Calculated properties

| formula | space group | case | method | remark | magnetic moment [μB/atom] | experiment |
|---|---|---|---|---|---|---|
| manganese(II) oxide | P6$_3$mc | fixed CdO cell | GGA-PBEsol | - | 2.5 | - |
| perovskite gadolinium scandate | - | ε_[100] = +1%, uniaxial | B1WC | - | 1.4 | - |
| VCu$_3$ | Pm-3m | fixed VIr$_3$ cell | GGA-PBEsol | - | 0.8 | - |
| Mn$_2$GeSe$_4$ | Cmmm | fixed Mn$_2$SnSe$_4$ cell | TM | - | 0.0 | - |
| Co4PtNi | P6/mmm | - | DFT-LDA | - | 1.3 | - |
| diiron carbide | I4/mcm | - | r²SCAN | - | 1.5 | Fe2C (ε): saturation moment per atom = 1.15 μB |
| Fe$_3$Co$_2$ | Fmmm | - | GGA-PBEsol | - | 2.2 | - |
| Nb2MoIn9 | Fmmm | - | GGA-PBEsol | - | 0.0 | - |
| Cu$_3$Nb$_2$O$_8$ | P-1 | - | HSE | not the ground state | 0.2 | - |
| Ba2RuZnO6 | Fm-3m | +2% uniaxial strain along [111] | PBEsol+SOC | not the ground state | 0.2 | - |
| iron(III) niobate | Pnc2 | - | HSE | not the ground state | 0.8 | - |
| PdNi$_8$ | I4/mmm | - | HSE | doubtful: the cell isn't fully relaxed | 0.8 | - |
| ScVSi | P4/nmm | - | r²SCAN+D3(BJ) | - | 0.2 | - |
| Ni$_3$NCl$_2$I | Pm | - | TASK | - | 0.4 | - |
| MnPt$_2$ | Immm | - | HLE17 | not the ground state | 1.6 | - |
| CrAu4 | I4/m | - | r²SCAN | not the ground state | 0.8 | - |
| MnIrPtAu | Pmmm | - | AM05 | - | 0.0 | - |
| Co$_3$CuAl$_2$ | P4mm | - | DFT-LDA | - | 0.4 | - |
| MoHgInF$_6$ | P312 | fixed MoZnInF$_6$ cell | HISS | - | 0.3 | - |
| Mn$_2$FeIn | P4/mmm | - | WC | - | 1.9 | - |
| hcp nickel | - | - | r²SCAN+SOC | - | 0.7 | Ni (Fm-3m): saturation moment per atom = 0.62 μB (ground state) |
| MnFe2Al3 | P4/mmm | - | AM05 | - | 0.5 | - |
| CrMn$_2$Ni | P4/mmm | ε_[100] = +1.5%, uniaxial | optB88-vdW | doubtful | 1.2 | - |
| TaPd$_2$Ni | P4/mmm | - | r²SCAN | - | 0.2 | - |